Simulation summary

When orthorhombic CdPbAsSb in I212121, #24 is calculated with r2SCAN, the cell parameter a is 6.384 Å, the b is 6.454 Å, the unit-cell edge length c is 12.89 Å, the volumetric mass density is 6.455 g/cm³ and the avg. NN distance rNN is 2.732 Å.
When La2CF2 in R-3m is calculated with r²SCAN+D3(BJ), the atomic volume is 18 Å³/atom.
When trigonal BaWPO6 in P312, #149 is calculated with vdW-DF-cx, the atomic volume is 14 Å³/atom.
We ran r²SCAN+rVV10 on Ba3AsClBr2 in P4/mmm (remark: doubtful: it includes the strain energy of another functional's geometry) and found that its enthalpy of formation is -2.3 eV/atom.
We ran r²SCAN-L on tetragonal Hf5AlRh4 in P4/mmm, #123 and found that its computed band-gap energy is 0.0 eV.
We ran rev-vdW-DF2 on hexagonal Kr in P63/mmc, #194 and found that its orientationally averaged effective hole mass (harmonic average) is 2.090 mₑ.
We ran r²SCAN-L on orthorhombic Ta2C3 in Cmcm, #63 (remark: doubtful: it includes the strain energy of another functional's geometry) and found that its enthalpy of formation is 0.3 eV/atom.
We ran AM05 on trigonal Pt2Pd3Si4 in P3m1, #156 and found that its density of states N(E) averaged over approximately EF ± 0.2 eV is 0.411 states/eV per atom.
We ran HSE06 on TbPtC2 in Amm2 (+2% uniaxial strain along [100]) and found that its computed band-gap energy is 0.0 eV.
We ran r2SCAN on orthorhombic LaVO3 in Imma, #74 (using the LaCrO3 cell parameters) and found that its net spin moment is 0.0 μB per atom.
We ran HSE06 on tetragonal K2LaNb5O15 in P4/mbm, #127 ((001) biaxial strain, ε = -1.2%) and found that its computed minimum direct energy gap is 3.694 eV and its orientationally averaged effective hole mass (harmonic average) is 2.075 mₑ.
We ran PBEsol+SOC on Hf2Rh6C in Fm-3m and found that its density of states N(E) averaged over approximately EF ± 0.2 eV is 0.647 states/eV per atom.
We ran r2SCAN on SrLa2Cu3Ag3 in P-62m (+1.6% uniaxial strain along [11-20], other dimensions held) and found that its avg. NN distance rNN is 2.824 Å, its minimum distance from La to its nearest neighbors is 3.252 Å and its longest La bond length in the first coordination shell is 3.311 Å.
We ran GW (G0W0@PBEsol) on CsCl-type InP and found that its computed band-gap energy is 0.0 eV. Experimentally, InP (zincblende, F-43m) has a band gap of 1.34 eV (300 K, direct).
We ran PBEsol on tetragonal MnAuCu in I4mm, #107 and found that its density of states N(E) averaged over approximately EF ± 0.2 eV is 0.320 states/eV per atom, its average electron speed at the Fermi level is 7.066 10⁵ m/s, its spin polarization near the Fermi level is -1.86 %, its G_VRH is 35.85 GPa, its aggregate Young's modulus Y (VRH) is 99.63 GPa and its elastic tensor component C11 is 157.2 GPa.
We ran HSE06+D3 on triclinic C20H16Br2 in P-1, #2 (remark: doubtful) and found that its orientationally averaged effective hole mass (harmonic average) is 6.281 mₑ.